Calculated properties

- tetragonal Ba4Nd2Cu5TaO14 (P4/mbm): r²SCAN, at 300 K with vibrations vibrationally corrected r²SCAN volume at 300 K 14.38 Å³/atom
- Rh2TiSn (I4/mmm): r2SCAN modulus of rigidity 78 GPa, Young's modulus 207 GPa